First-principles data

When a S vacancy defect in zinc blende ZnS (charge -2, atom: S with 4 Zn at 2.32 to 2.73 Å, 3.6 Å from the defect) is calculated with r²SCAN ΔSCF (remark: such values missed their lab check, which had only other elements), the core-level S 2p binding-energy shift (relative to the perfect crystal) is -0.96 eV, the initial-state part of the S 2p shift (relative to the perfect crystal) is -0.87 eV and the final-state (screening) part of the S 2p shift (relative to the perfect crystal) is -0.09 eV.
When an In-for-Hf substitution adjacent to a S-for-O substitution in baddeleyite-type hafnium oxide (charge +3, on the O site with 4 Hf at 2.14 to 2.25 Å, atom: S with 2 O at 1.60 to 1.62 Å, 1 In at 2.59 Å and 3 Hf at 2.67 to 3.28 Å, part of the defect) is calculated with PBEsol ΔSCF on r²SCAN geometries (remark: such values missed their lab check, which had only other elements), the core-level S 2p binding-energy shift (relative to S on O's site at charge 0) is 5.58 eV.
We ran HSE06 ΔSCF on r²SCAN geometries on a B-for-C substitution adjacent to a S-for-C substitution in 4H-silicon carbide (4H polytype, charge -1, on the C site with 4 Si at 1.88 to 1.90 Å and the C site with 4 Si at 1.89 Å, atom: S with 4 Si at 2.14 to 2.46 Å, part of the defect) (remark: such values missed their lab check, which had only other elements) and found that its core-level S 2p binding-energy shift (relative to S on C's site at charge +2) is -1.94 eV.